DFT results

HSE06 hybrid DFT gives Zn₄Ga₂O₇ (P6₃/mmc) a scattering efficiency of the strongest Raman line above 50 cm⁻¹ in HSE06 of 5.8 10⁻⁹ per cm and steradian, a scattering efficiency of all the Raman lines above 50 cm⁻¹, longitudinal ones aside, in HSE06 of 22.2 10⁻⁹ per cm and steradian, a share of the strongest Raman line in the spectrum's area, in HSE06 of 26 % and a highest vibration at Γ, without the longitudinal shift, in HSE06 of 663 cm⁻¹.
r2SCAN meta-GGA predicts that Er₂V₂O₇ (Fd3̄m) has a density of 7.44 g/cm³, an energy above competing phases of 46 meV/atom and a states at Fermi level of 0.06 per eV per atom.
r²SCAN+rVV10 gives MgZnGe2As4 (I-4) a density of 4.75 g/cm³, an energy above competing phases of 19 meV/atom and a cohesive energy of 3.25 eV/atom.
r2SCAN meta-GGA gives Zr2Ag (I4/mmm) a net magnetic moment of 0.0 μB per atom.
r2SCAN meta-GGA predicts that Ba₂Ni₂I (R3̄m) has a bulk modulus of 36 GPa.
HSE06 hybrid DFT gives Cd2B2O5 (P-1) (temperature: 300) a lattice thermal conductivity along c at 300 K by the Boltzmann equation in HSE06 of 2.25 W/(m K).
r2SCAN meta-GGA gives HgTi₃N₂ (P6₃/mmc) a formation energy of -1.4 eV per atom.
r2SCAN meta-GGA gives the (001) face of KTb₂CuSe₄ (Cmcm) a surface energy of 0.5 J/m².
r²SCAN, from the Fermi surface predicts that Ni₄Cu₃Si (I4/mmm) has a mean plasma frequency of 5.39 eV.
r²SCAN+rVV10 predicts that Ca₂BiF (P2₁/c) has a density of 4.93 g/cm³, an energy above competing phases of 18 meV/atom and a cohesive energy of 4.23 eV/atom.
Boltzmann equation in r²SCAN, with B's mass set to 40 predicts that chalcopyrite CuBSe₂ (temperature: 300, mass of: B, mass: 40.0) has a mean lattice thermal conductivity at 300 K by the Boltzmann equation in r2SCAN, with one element's mass changed of 6.93 W/(m K), a lattice thermal conductivity in its best direction at 300 K by the Boltzmann equation in r2SCAN, with one element's mass changed of 7.73 W/(m K), a lattice thermal conductivity in its worst direction at 300 K by the Boltzmann equation in r2SCAN, with one element's mass changed of 6.53 W/(m K), a ratio of the best direction's lattice thermal conductivity to the worst's at 300 K by the Boltzmann equation in r2SCAN, with one element's mass changed of 1.18, a mean lattice thermal conductivity with one isotope of each element at 300 K by the Boltzmann equation in r2SCAN, with one element's mass changed of 7.10 W/(m K) and a mean width of the phonons, as a share of their frequency, at 300 K by the Boltzmann equation in r2SCAN, with one element's mass changed of 1.40 %.
DFT (PBEsol) predicts that pyrochlore samarium dititanate (remark: 4f moments left out) has a net magnetic moment of 0.0 μB per atom.
r²SCANh predicts that LuMoO4 (P2/c) has a calculated band gap of 1.3 eV.
r2SCAN meta-GGA predicts that Zr5TaN6 (C2/m) has a bulk modulus of 277 GPa.
r2SCAN meta-GGA gives MgCd₂Te₃ (Cc) a bulk modulus of 39 GPa.
r²SCAN+DMFT at 600 K with a fixed double counting predicts that L21 Co₂FeAl (double counting: fixed, bands: r2scan, kelvin: 600) has a resistivity's change with a tenth of the assumed scattering rate of 6 %, a paramagnet's power factor at 600 K by DMFT of 2.8 μW/(cm K²) and a paramagnet's electronic thermal conductivity at 600 K by DMFT of 8.8 W/(m K).